Calculated properties

formula, space group, case, theory, result
LiSbTeO6, P312, -, r2SCAN+rVV10, formation energy per atom -1.50 eV atom⁻¹
LaIrSn, No. 189, (10-10) surface plane, PET-MAD, "adsorption energy of intact CH4 from a machine-learned potential, with geometries optimized by the same potential -0.23 eV; CH4 dissociation final-state energy E_FS (adjacent fragments, ML potential energies and geometries) -0.11 eV"
CsPd3Pb2, No. 164, -, r2SCAN+rVV10, D_calc 9.00 g/cm^3; decomposition energy ΔE_d (compound minus competing phases) 45 meV per atom; cohesive energy 3.70 eV atom⁻¹; DOS at E_F 0.33 per eV per atom
"threefold F in HfO2, 4.6 nm on 1.6 nm of SiO2 with a dipole of +0.4 V", -, -, "VASP (PBEsol, Makov-Payne)", BE 0.000 eV; log10 threshold voltage drift (mV) -0.213; log10 of the gate leakage J_leak in A cm⁻² -6.10; log10 of the random telegraph noise in µV 2.54
Ni2GaGe2Sb, No. 166, -, DFT-r2SCAN, formation energy per atom -0.16 eV atom⁻¹
LiSrAl4O6N, No. 159, -, DFT-r2SCAN, calculated energy band gap 5.32 eV
Ti2InB2, No. 187, -, DFT-r2SCAN, D_calc 5.98 g/cm^3; decomposition energy ΔE_d (compound minus competing phases) -24 meV per atom; cohesive energy 5.63 eV atom⁻¹; DOS at E_F 0.27 per eV per atom
La3CuBeS6, No. 173, -, DFT-HSE06, calculated smallest direct gap 2.41 eV
BaMg2, No. 194, -, DFT-r2SCAN, D_calc 3.03 g/cm^3; decomposition energy ΔE_d (compound minus competing phases) -26 meV per atom; cohesive energy 1.92 eV atom⁻¹; DOS at E_F 0.82 per eV per atom
Ba2Ru3ZnP4, P4/nmm, temperature: 1600, "PET-MAD, by classical dynamics at 300 K", coefficient of linear thermal expansion (CLTE) at 300 K from MD simulations using a universal machine-learning potential 10.8 ppm/K
Na2SiTeO6, No. 2, -, DFT-r2SCAN, r2SCAN electronic dielectric constant 3.01
SiGeO4 (ATO framework) with 10 CF2 linkages, -, -, "PBE perturbation theory for the electronic part and Born charges, with r2SCAN-D4 force constants", ε(0) 4.21
Hg2BeF6, No. 15, -, r2SCAN+rVV10, electron band mass 0.40 mₑ
ScCu2P2, No. 164, -, DFT-r2SCAN, D_calc 5.05 g/cm^3; decomposition energy ΔE_d (compound minus competing phases) -20 meV per atom; cohesive energy 4.49 eV atom⁻¹; DOS at E_F 0.41 per eV per atom
IrPt5Sn2, No. 107, -, DFT-r2SCAN, magnetic moment 0.00 μB per atom
LiBeSi3N5, No. 4, neutral V_Si, DFT-r2SCAN, change in total cell magnetization due to one vacancy 0.00 μB
Cs3As2Cl9, P-3m1, -, "r2SCAN+rVV10 (on a learned potential's structures, which DFT didn't relax again where its forces were small, with any size correction from that potential's own relaxations)", chlorine vacancy migration energy for three-dimensional diffusion 0.82 eV
Ta3N5, Cmcm, -, DFT-HSE06, calculated smallest direct gap 2.48 eV
Tl2Zn3Se4, No. 115, -, r2SCAN+rVV10, formation energy per atom -0.66 eV atom⁻¹
"Si–O–Si(CH2)(O) dimer capped with hydrogen on the left and fluorine on the right, at a strain of +2%", -, -, "VASP (PBE, initial state)", O 1s chemical shift -0.27 eV; Si 2p chemical shift for the right-hand atom 1.25 eV
Hf4MoC3N2, No. 166, (0001) surface plane, "PET-MAD, on a structure that it relaxed and DFT didn't", C adsorption energy from a machine-learned potential (structure relaxed with the same potential) 1.90 eV
BaNi2Ge2, I4/mmm, -, r2SCAN+rVV10, formation energy per atom -0.50 eV atom⁻¹
ZrCu2As2, P-3m1, interstitial H, DFT-r2SCAN, H binding energy (one added atom) -1.26 eV; relaxation volume of one H interstitial 3.6 Å³; net spin moment change of the simulation cell after inserting one hydrogen atom 0.00 μB
La3Mg3Ni2Au, No. 189, compare: mixture, DFT (LDA), V_LDA 21.50 A^3/atom; LDA formation energy -0.382 eV atom⁻¹
BaLa2O2F4, No. 129, -, DD-r2SCANH with spin-orbit coupling, calculated energy band gap 7.44 eV
La2OsRhGe2, No. 115, (001) surface plane, DFT-r2SCAN, work function Φ 2.03 eV
beryllium in Ga17In19N36 of thickness 25 nm, -, -, VASP (PBE+U), defect level above the VBM 0.6974 eV; log10 of the Shockley–Read–Hall lifetime -9.60 s; log10(IQE) at J = 10 A cm⁻² -2.87 %
CsSnF3, R3m, -, DFT-HSE06, calculated smallest direct gap 4.13 eV
barium disilicide, No. 212, (110) surface plane, DFT-PBE, work function Φ 2.32 eV
"InP (Sn knock-on, strain +2%)", -, -, VASP (LDA), knock-on threshold electron energy 406 keV; Frenkel pair formation energy 5.23 eV; barrier height for the return path 0.619 eV; ΔV_rel of the defect pair 0.215 Å³
cubic cesium hexafluoroaluminate, -, -, DFT-r2SCAN, magnetic moment 0.00 μB per atom
Al on 2-plane ZnS on GaP(110), -, -, our DFT code (PBE), n-type barrier height φ_Bn 1.77 eV; log10 of the midgap density of states 13.31 per eV and cm²; work of separation 0.992 J/m2; Fermi-level pinning slope S 0.16